Computed values

Compound; Space group; Functional; Average Bader volume of Ba [Å^3]; Average Bader volume of Lu [Å^3]; Average Bader volume of Cu [Å^3]; Average Bader volume of S [Å^3]
BaLuCuS3; #63; DFT (r2SCAN); 25.6; 13.5; 13.0; 27.4